Simulation summary

r2SCAN gives the (110) surface of Ti4Ga5Sn (space group P4/m) (9.0 Å film) an average distance from each atom to its closest neighbor of 2.677 Å, a distance between the top and bottom atomic planes of the slab of 7.844 Å and a shortest interatomic distance d_min of 2.615 Å. r2SCAN predicts that a (110) slab of Pt₃Sb₂ (space group Ibam, orthorhombic) (22.3 Å film) has an average distance from each atom to its closest neighbor of 2.602 Å, a distance between the top and bottom atomic planes of the slab of 21.45 Å and a shortest interatomic distance d_min of 2.553 Å. r2SCAN gives a (100) slab of AuSn₄Sb₂ (space group C2/m, monoclinic) (17.8 Å film) an average distance from each atom to its closest neighbor of 2.805 Å, a distance between the top and bottom atomic planes of the slab of 16.21 Å and a shortest interatomic distance d_min of 2.715 Å. r2SCAN predicts that a (001) slab of YNiGa₂ (space group Cmcm, orthorhombic) (13.1 Å film) has an average distance from each atom to its closest neighbor of 2.541 Å, a distance between the top and bottom atomic planes of the slab of 12.20 Å and a shortest interatomic distance d_min of 2.410 Å. PBEsol gives the (100) surface of orthorhombic YFeO3 (space group Pnma) (5.5 Å film) an average distance from each atom to its closest neighbor of 1.923 Å, a distance between the top and bottom atomic planes of the slab of 4.567 Å and a shortest interatomic distance d_min of 1.816 Å. PBEsol gives a (100) slab of AgIn (space group P2₁/m, monoclinic) (9.7 Å film) an average distance from each atom to its closest neighbor of 2.796 Å, a distance between the top and bottom atomic planes of the slab of 8.148 Å and a shortest interatomic distance d_min of 2.786 Å. r2SCAN gives a (100) slab of Nb₅GaSn₂ (space group C2/c, monoclinic) (10.6 Å film) an average distance from each atom to its closest neighbor of 2.698 Å, a distance between the top and bottom atomic planes of the slab of 9.162 Å and a shortest interatomic distance d_min of 2.577 Å. r2SCAN predicts that the (11-20) surface of B5PAs3Sb (space group R3m) (5.1 Å film) has an average distance from each atom to its closest neighbor of 2.023 Å, a distance between the top and bottom atomic planes of the slab of 4.241 Å and a shortest interatomic distance d_min of 1.899 Å. r2SCAN predicts that a nanosheet of In₂GaV₃C₃Ge₃ has an average distance from each atom to its closest neighbor of 2.280 Å, a thickness d from the bottommost to the topmost atom of 4.995 Å, a lattice constant a of 5.077 Å, a mean nearest-neighbour (NN) distance of indium for a coordination number of 9 of 2.954 Å and a mean nearest-neighbour (NN) distance of gallium for a coordination number of 9 of 2.871 Å. r2SCAN predicts that a (112̄0) slab of Nb₂GaC (space group R3̄m, rhombohedral) (7.8 Å film) has an average distance from each atom to its closest neighbor of 2.285 Å, a distance between the top and bottom atomic planes of the slab of 6.277 Å and a shortest interatomic distance d_min of 2.081 Å. r²SCAN+D3(BJ) predicts that a sheet of Zr3TaS8 (space group R-3m) (1 layer) has an average distance from each atom to its closest neighbor of 2.508 Å, a thickness d from the bottommost to the topmost atom of 2.972 Å and a lattice constant a of 7.187 Å. r2SCAN gives a (001) slab of Mg₅ZnGa₆ (space group Immm, orthorhombic) (12.7 Å film) an average distance from each atom to its closest neighbor of 2.863 Å, a distance between the top and bottom atomic planes of the slab of 10.90 Å and a shortest interatomic distance d_min of 2.778 Å. r2SCAN predicts that a (112̄0) slab of AgCuAl₃ (space group P3̄m1, trigonal) (8.4 Å film) has an average distance from each atom to its closest neighbor of 2.526 Å, a distance between the top and bottom atomic planes of the slab of 6.946 Å and a shortest interatomic distance d_min of 2.475 Å. HSE06+D3 gives a nanosheet of ZrSnSe₄ (space group P2₁/m, monoclinic) (1 layer) an average distance from each atom to its closest neighbor of 2.662 Å, a thickness d from the bottommost to the topmost atom of 3.356 Å, a lattice constant a of 3.791 Å and a length of lattice vector b of 13.23 Å. r2SCAN gives a (110) slab of Cs₂HgF₆ (space group Fm3̄m, cubic) (12.8 Å film) an average distance from each atom to its closest neighbor of 2.300 Å, a distance between the top and bottom atomic planes of the slab of 12.38 Å and a shortest interatomic distance d_min of 1.951 Å. r2SCAN gives the (001) surface of Ta2TiO6 (space group P42/mnm) (13.3 Å film) an average distance from each atom to its closest neighbor of 1.951 Å, a distance between the top and bottom atomic planes of the slab of 12.08 Å and a shortest interatomic distance d_min of 1.881 Å. HSE06 gives the (010) surface of MgBi2O4 (space group C2/m) (5.0 Å film) an average distance from each atom to its closest neighbor of 1.992 Å, a distance between the top and bottom atomic planes of the slab of 3.328 Å and a shortest interatomic distance d_min of 1.881 Å. r2SCAN predicts that the (010) surface of Y3GaSi3 (space group Imm2) (10.4 Å film) has an average distance from each atom to its closest neighbor of 2.642 Å, a distance between the top and bottom atomic planes of the slab of 8.635 Å and a shortest interatomic distance d_min of 2.357 Å. HSE06 gives a (100) slab of Zn₂CdTe₃ (space group Cmc2₁, orthorhombic) (19.7 Å film) an average distance from each atom to its closest neighbor of 2.664 Å, a distance between the top and bottom atomic planes of the slab of 18.27 Å and a shortest interatomic distance d_min of 2.577 Å. r2SCAN gives a (100) slab of Hf₂WGa₂ (space group P4/mbm, tetragonal) (13.8 Å film) an average distance from each atom to its closest neighbor of 2.623 Å, a distance between the top and bottom atomic planes of the slab of 12.62 Å and a shortest interatomic distance d_min of 2.471 Å. r2SCAN gives a (110) slab of BeGeSb₂ (space group I4̄2d, tetragonal) (4.1 Å film) an average distance from each atom to its closest neighbor of 2.456 Å, a distance between the top and bottom atomic planes of the slab of 2.643 Å and a shortest interatomic distance d_min of 2.395 Å. r2SCAN predicts that the (100) surface of AgCu2PSe4 (space group I-42m) (14.3 Å film) has an average distance from each atom to its closest neighbor of 2.312 Å, a distance between the top and bottom atomic planes of the slab of 14.41 Å and a shortest interatomic distance d_min of 2.169 Å. r2SCAN predicts that a (112̄0) slab of Ge₃SeTe₂ (space group P3m1, trigonal) (8.2 Å film) has an average distance from each atom to its closest neighbor of 2.664 Å, a distance between the top and bottom atomic planes of the slab of 6.418 Å and a shortest interatomic distance d_min of 2.472 Å. HSE06 predicts that a (110) slab of CaY₂Se₄ (space group Imma, orthorhombic) (8.7 Å film) has an average distance from each atom to its closest neighbor of 2.815 Å, a distance between the top and bottom atomic planes of the slab of 7.064 Å and a shortest interatomic distance d_min of 2.764 Å. HSE06 predicts that a (112̄0) slab of Rb₂NaRhBr₆ (space group P3̄m1, trigonal) (11.0 Å film) has an average distance from each atom to its closest neighbor of 2.721 Å, a distance between the top and bottom atomic planes of the slab of 10.89 Å and a shortest interatomic distance d_min of 2.484 Å. r2SCAN predicts that the (110) surface of Cr4N (space group Fdd2) (9.4 Å film) has an average distance from each atom to its closest neighbor of 1.909 Å, a distance between the top and bottom atomic planes of the slab of 8.600 Å and a shortest interatomic distance d_min of 1.862 Å. r2SCAN gives a (010) slab of Cu₂HgIn₂S₅ (space group Cm, monoclinic) (7.9 Å film) an average distance from each atom to its closest neighbor of 2.332 Å, a distance between the top and bottom atomic planes of the slab of 6.615 Å and a shortest interatomic distance d_min of 2.227 Å. r2SCAN predicts that a (0001) slab of hexagonal C40 TiSi₂ (4.4 Å film) has an average distance from each atom to its closest neighbor of 2.477 Å, a distance between the top and bottom atomic planes of the slab of 2.225 Å and a shortest interatomic distance d_min of 2.448 Å. r2SCAN gives the (10-10) surface of Y3PtZn3Si2 (space group P-62m) (11.7 Å film) an average distance from each atom to its closest neighbor of 2.685 Å, a distance between the top and bottom atomic planes of the slab of 10.72 Å and a shortest interatomic distance d_min of 2.592 Å. r2SCAN gives the (11-20) surface of Mg2Pd3Sn3 (space group P63/mcm) (7.9 Å film) an average distance from each atom to its closest neighbor of 2.657 Å, a distance between the top and bottom atomic planes of the slab of 7.529 Å and a shortest interatomic distance d_min of 2.516 Å. HSE06 gives the (010) surface of Cu2ZnSiO4 (space group C2/m) (7.0 Å film) an average distance from each atom to its closest neighbor of 1.798 Å, a distance between the top and bottom atomic planes of the slab of 6.293 Å and a shortest interatomic distance d_min of 1.596 Å. r2SCAN predicts that the (10-10) surface of NiAs-type CoS (space group P63/mmc) (5.7 Å film) has an average distance from each atom to its closest neighbor of 2.237 Å, a distance between the top and bottom atomic planes of the slab of 4.594 Å and a shortest interatomic distance d_min of 2.209 Å.